Calculated properties

According to r2SCAN+rVV10, ZrCp(NMe2)3 adsorbed on hydroxylated α-Al2O3(0001), with 15.3 bridging OH per nm² (coverage 0.73 per nm², intact) has a surface distortion energy of 0.05 eV, a deformation energy of the adsorbate of 0.19 eV, an interaction energy of the deformed adsorbate and surface of -1.36 eV and an adsorption energy contribution from nonlocal vdW correlation of -0.74 eV.
At the r2SCAN+rVV10 level, RuCp2 adsorbed on Si(100)-(2×1), with one F on each dimer atom (undissociated, 0.85 molecules/nm²) (remark: the gap nearly closes, so it's sensitive to the cell and method) shows a surface distortion energy of 0.03 eV, a deformation energy of the adsorbate of 0.00 eV, an interaction energy of the deformed adsorbate and surface of -0.46 eV and an adsorption energy contribution from nonlocal vdW correlation of -0.39 eV.
According to r2SCAN+rVV10, W(NtBu)2(NMe2)2 adsorbed on dried amorphous SiO2, with strained, exposed Si and 1.4 free OH per nm² (undissociated, 0.34 molecules/nm²) (remark: one small patch, and a learned potential made the glass; the surface is metastable, as it has a lower form) has a surface distortion energy of 2.85 eV, a deformation energy of the adsorbate of 1.79 eV, an interaction energy of the deformed adsorbate and surface of -7.86 eV and an adsorption energy contribution from nonlocal vdW correlation of -0.80 eV.
According to r2SCAN+rVV10, H2O adsorbed on hydroxylated monoclinic HfO2(-111), with 2.3 terminal OH, 2.3 bridging OH and 2.3 H2O per nm² (undissociated, 0.76 molecules/nm²) has a surface distortion energy of 0.47 eV, a deformation energy of the adsorbate of 0.06 eV, an interaction energy of the deformed adsorbate and surface of -1.63 eV, an adsorption energy contribution from nonlocal vdW correlation of -0.15 eV, a change in zero-point vibrational energy on adsorption of 0.12 eV and a highest normal-mode wavenumber of the adsorbate in the harmonic approximation of 3726 1/cm.